Ge(100)-(2×1), with one Br on each dimer atom, etch step (*Ge)GeBr3 + HBr(g) → *GeH + GeBr4(g) (HBr breaking the last Ge-Ge back bond; once the site has reacted with 2 Br2), 1.28 nm² cell | r2SCAN+rVV10 (remark: includes the strain of a crowded layer; other bonds change too; the saddle covers only a later part of the step) | Ge-Br distance at the transition state (a bond that the reaction forms) 2.84 Å | Ge-H distance at the transition state (a bond that the reaction forms) 1.82 Å | Br-H distance at the transition state (a bond that the reaction breaks) 1.69 Å | Ge-Ge distance at the transition state (a bond that the reaction breaks) 5.48 Å | lower bound on the transition state's imaginary frequency 215 cm-1